{"compound": "Ce2NCl3 (010)", "space_group": "Ibam", "system": "Cl-terminated, with Ce beneath, from the bulk band edges", "method": "HSE06 hybrid DFT", "conduction band minimum below the vacuum level [eV]": 2.54}
{"compound": "ZrP2S8 (101)", "space_group": "P-4n2", "system": "terminated by half a plane of S, with S beneath, from the bulk band edges", "method": "r2SCAN+rVV10", "conduction band minimum below the vacuum level [eV]": 4.52}
{"compound": "Bi2ZnF12", "space_group": "P-1", "system": "(011) surface, ending in F over F and F, from the bulk band edges", "method": "HSE06 hybrid DFT", "conduction band minimum below the vacuum level [eV]": 8.14}
{"compound": "BaLaAlTe4 (010)", "space_group": "P21/m", "system": "Te-terminated, with BaLaAlTe2 beneath, from the bulk band edges", "method": "HSE06 hybrid DFT", "conduction band minimum below the vacuum level [eV]": 4.08}
{"compound": "zircon erbium vanadate (101)", "system": "Er-terminated, with 2 O beneath, from the bulk band edges", "method": "HSE06 hybrid DFT", "remark": "4f levels left out", "conduction band minimum below the vacuum level [eV]": 2.39}
{"compound": "Na2UF6 (11-20)", "space_group": "P-3", "system": "terminated by half a plane of F, with half a plane of F and F beneath, from the bulk band edges", "method": "HSE06 hybrid DFT", "conduction band minimum below the vacuum level [eV]": 3.39}
{"compound": "Zn2SnGeN4", "space_group": "Pmn21", "system": "(110) surface, ending in Sn over N, from the bulk band edges", "method": "r2SCAN meta-GGA", "conduction band minimum below the vacuum level [eV]": 4.09}
{"compound": "ordered Mg0.25Hg0.75S (100)", "space_group": "P-43m", "system": "terminated by half a plane of Hg, with 2 S beneath, from the bulk band edges", "method": "HSE06 hybrid DFT", "conduction band minimum below the vacuum level [eV]": 4.87}
{"compound": "AgAl5Se8", "space_group": "P-42m", "system": "(101) surface, ending in Se over Se and 2 Al, from the bulk band edges", "method": "HSE06 hybrid DFT", "conduction band minimum below the vacuum level [eV]": 3.85}
{"compound": "ZnTa2N4 (100)", "space_group": "Fd-3m", "system": "terminated by half a plane of Zn, with 2 N beneath, from the bulk band edges", "method": "r2SCAN meta-GGA", "conduction band minimum below the vacuum level [eV]": 4.82}
{"compound": "MgSiAsP (010)", "space_group": "Cc", "system": "As-terminated, with Mg beneath, from the bulk band edges", "method": "r2SCAN meta-GGA", "conduction band minimum below the vacuum level [eV]": 3.89}
{"compound": "AgAlSeS", "space_group": "Cc", "system": "(110) surface, ending in Ag over Se and Ag, from the bulk band edges", "method": "r2SCAN meta-GGA", "conduction band minimum below the vacuum level [eV]": 3.73}